Calculated properties

compound & space group & functional & result & experiment \\
\hline
LuZr$_{5}$Ge$_{4}$ & P4/m & r²SCAN & ρ$_{calc}$ 7.70 g/cc; E$_{compound}$ − E$_{competing}$ phases 40 meV/atom; cohesive energy E$_{c}$ 5.68 eV per atom; D(E$_{F}$) 0.67 per eV per atom & - \\
Ti$_{2}$SnO$_{6}$ & P$\bar{3}$1m & r²SCAN & ρ$_{calc}$ 5.33 g/cc; E$_{compound}$ − E$_{competing}$ phases 45 meV/atom; cohesive energy E$_{c}$ 6.09 eV per atom & - \\
MnGe$_{7}$As$_{8}$Te$_{20}$ & P1 & r2SCAN+rVV10 & ρ$_{calc}$ 6.24 g/cc; E$_{compound}$ − E$_{competing}$ phases 28 meV/atom; cohesive energy E$_{c}$ 2.99 eV per atom & - \\
yuanjiangite (AuSn) & - & r²SCAN & ρ$_{calc}$ 11.38 g/cc; E$_{compound}$ − E$_{competing}$ phases -33 meV/atom; cohesive energy E$_{c}$ 3.44 eV per atom; D(E$_{F}$) 0.32 per eV per atom & density = 11.6 g/cm³ (NiAs type) \\
Cr$_{7}$TcN$_{16}$ & P$\bar{6}$m2 & r²SCAN & ρ$_{calc}$ 5.91 g/cc; cohesive energy E$_{c}$ 4.75 eV per atom; D(E$_{F}$) 0.093 per eV per atom & - \\
HfNb$_{2}$C$_{2}$ & Immm & r2SCAN+rVV10 & ρ$_{calc}$ 9.35 g/cc; E$_{compound}$ − E$_{competing}$ phases 50 meV/atom; cohesive energy E$_{c}$ 7.89 eV per atom; D(E$_{F}$) 0.27 per eV per atom & - \\
NaGeP & P6$_{3}$mc & r2SCAN+rVV10 & ρ$_{calc}$ 3.30 g/cc; E$_{compound}$ − E$_{competing}$ phases -14 meV/atom; cohesive energy E$_{c}$ 3.29 eV per atom & - \\
MgGeAs$_{2}$ & I$\bar{4}$2d & r²SCAN & ρ$_{calc}$ 4.16 g/cc; E$_{compound}$ − E$_{competing}$ phases 7 meV/atom; cohesive energy E$_{c}$ 3.19 eV per atom & - \\
V$_{5}$O$_{9}$ & P1 & r2SCAN+U & ρ$_{calc}$ 4.68 g/cc; E$_{compound}$ − E$_{competing}$ phases -1 meV/atom & - \\
HfZrSb & Pnma & r²SCAN & ρ$_{calc}$ 9.72 g/cc; E$_{compound}$ − E$_{competing}$ phases 3 meV/atom; cohesive energy E$_{c}$ 5.51 eV per atom; D(E$_{F}$) 0.75 per eV per atom & - \\
CrSn7O16 & C2 & r2SCANh & ρ$_{calc}$ 6.90 g/cc; E$_{compound}$ − E$_{competing}$ phases 44 meV/atom & - \\
B2 CaPd & - & r²SCAN & ρ$_{calc}$ 5.65 g/cc; E$_{compound}$ − E$_{competing}$ phases 11 meV/atom; cohesive energy E$_{c}$ 3.75 eV per atom; D(E$_{F}$) 0.33 per eV per atom & - \\